DFT results

Within rSCAN, Cu3Au-type Ni3Pt (on the lattice of MnNi3) is found to have a net magnetization of 0.7 Bohr magnetons per atom. When unstrained Ni3Pt (Cu3Au type, Pm-3m) is measured, the saturation moment per atom is 0.415 μB (0 K, ordered state).
Within DFT (PBEsol), Mn2OSe in #115 (-1% biaxial strain in the (001) plane) is found to have a net magnetization of 0.0 Bohr magnetons per atom.